First-principles data

Crystal, Case, Functional, Remark, "Relative energy of substitutional Th, referenced to the most stable Th state there [eV]", E(Th_Ir + V_Ir pair) − E(most stable Th state there) [eV]
"boundary diffusion of Th along the commensurate (coincidence) Ir(111)/3C-SiC(111) interface, Si termination", "periodic interface cell with 4:3 surface cells, 30° between the lattices, SiC strain 1.9% × 1.9%", r2SCAN meta-GGA, this method missed its lab check; an idealized interface, 0.00, 0.33
Th diffusion along the coincidence interface of Ir(111) with bcc Ta(110), "6:5 coincidence cell, rotation angle 19.5°, Ta strained by 0.8% and -1.3%", r2SCAN meta-GGA, this method missed its lab check; an idealized interface, 0.06, 0.00
Th grain boundary diffusion along the Σ9 (114)[1-10] symmetric tilt boundary in fcc Ir, -, RPBE, the same calculation in r2SCAN missed its lab check, 0.00, 0.09